Calculated properties

Q: What does one-shot HSE06 on r²SCAN+rVV10 orbitals and geometries give for a free-standing (110) slab of tetragonal (P42/nmc) ZrO2 with 8 cation layers (hkl in the 3.6 × 3.6 × 5.2 Å cell setting, 2 H2O/26 Å² adsorbed on each face) (remark: the same calculation in r2SCAN+rVV10 missed its lab check; the bare film is only metastable)?
A: The ΔE_ads per H2O vs. the bare slab (exothermic if negative) is -1.490 eV.